Computed values

Crystal  Symmetry  Case  Theory  Remark  Hole effective mass m$_{h}$* harmonically averaged over directions [m_e]
Sr$_{5}$BaO$_{6}$  C2/m  -  r²SCAN  doubtful  1.168
NbTlO$_{4}$  P2/c  -  revTPSS  doubtful  1.241
Cs2ScI5  P4/mmm  +1.5% uniaxial strain along [001], other dimensions held  HSE  doubtful  0.943
Ti3Pt2NiSi3  Imm2  -  r²SCAN  doubtful  1.129
MgBeZn2Se4  I-42m  -  BEEF-vdW  -  0.350
HgZnS$_{2}$  P2$_{1}$/m  -  DFT-LDA  -  0.278
As$_{2}$SSe$_{2}$  R-3m  ε_[11-20] = -1.2%, uniaxial  r2SCAN+D3(BJ)  doubtful  0.465
Sn$_{4}$LiNaCl$_{10}$  I422  -  rev-vdW-DF2  -  1.151